Computed values

r²SCAN+rVV10 predicts that BaPdSb₂ (space group Cmcm, orthorhombic) has an ε″ (interband, 0.5 eV) of 55, an ε″ (interband, 0.75 eV) of 32, an ε″ (interband, 1 eV) of 20, an ε″ (interband, 1.25 eV) of 16, an ε″ (interband, 1.5 eV) of 14 and an ε″ (interband, 2 eV) of 12.
r2SCAN meta-GGA predicts that SrAuSn₃ (space group Cmmm, orthorhombic) has an ε″ (interband, 0.5 eV) of 67, an ε″ (interband, 0.75 eV) of 53, an ε″ (interband, 1 eV) of 29, an ε″ (interband, 1.25 eV) of 22, an ε″ (interband, 1.5 eV) of 21 and an ε″ (interband, 2 eV) of 20.
r2SCAN meta-GGA gives MgZrRuRh (space group P4mm) an ε″ (interband, 0.5 eV) of 54, an ε″ (interband, 0.75 eV) of 37, an ε″ (interband, 1 eV) of 28, an ε″ (interband, 1.25 eV) of 23, an ε″ (interband, 1.5 eV) of 20 and an ε″ (interband, 2 eV) of 15.
r2SCAN meta-GGA gives ScAgAu₂Zn₂ (space group P-3m1, trigonal) an ε″ (interband, 0.5 eV) of 98, an ε″ (interband, 0.75 eV) of 55, an ε″ (interband, 1 eV) of 30, an ε″ (interband, 1.25 eV) of 29, an ε″ (interband, 1.5 eV) of 22 and an ε″ (interband, 2 eV) of 12.
r2SCAN meta-GGA predicts that Sc₄Pd₂Zn (space group R-3m, rhombohedral) has an ε″ (interband, 3 eV) of 7.8 and an ε″ (interband, 5 eV) of 6.2.
r2SCAN meta-GGA predicts that PtCuSb₄ (space group P2₁/c, monoclinic) has an ε″ (interband, 3 eV) of 21 and an ε″ (interband, 5 eV) of 6.7.
r2SCAN meta-GGA gives Hf3Fe2In3 (space group P-62m) an ε″ (interband, 3 eV) of 16 and an ε″ (interband, 5 eV) of 9.8.
r2SCAN meta-GGA gives Sr₂Ir₅B₄ (space group Fmmm, orthorhombic) an ε″ (interband, 3 eV) of 11 and an ε″ (interband, 5 eV) of 7.8.
r2SCAN meta-GGA gives Ti₆Ni₂N (space group C2/m, monoclinic) an ε″ (interband, 3 eV) of 15 and an ε″ (interband, 5 eV) of 7.7.
r2SCAN meta-GGA gives Ir₄Zn₂GaGe (space group P4/mmm, tetragonal) an ε″ (interband, 0.5 eV) of 12, an ε″ (interband, 0.75 eV) of 15, an ε″ (interband, 1 eV) of 17, an ε″ (interband, 1.25 eV) of 19, an ε″ (interband, 1.5 eV) of 19 and an ε″ (interband, 2 eV) of 17.
r2SCAN meta-GGA gives BaRhPtIn₂ (space group P4/nmm, tetragonal) an ε″ (interband, 0.5 eV) of 57, an ε″ (interband, 0.75 eV) of 38, an ε″ (interband, 1 eV) of 35, an ε″ (interband, 1.25 eV) of 29, an ε″ (interband, 1.5 eV) of 24 and an ε″ (interband, 2 eV) of 16.
r2SCAN meta-GGA gives La₂Au₄ZnBi (space group P-3m1, trigonal) an ε″ (interband, 0.5 eV) of 57, an ε″ (interband, 0.75 eV) of 57, an ε″ (interband, 1 eV) of 39, an ε″ (interband, 1.25 eV) of 23, an ε″ (interband, 1.5 eV) of 17 and an ε″ (interband, 2 eV) of 19.